Calculations on orthorhombic MnFe₂ (Cmmm) ((001) biaxial strain, ε = +0.5%) with MEAM (force field) yield a total energy per atom referenced to zero strain of 0.576 meV/atom and an average in-plane normal stress (+ tensile, − compressive) of 1.531 GPa.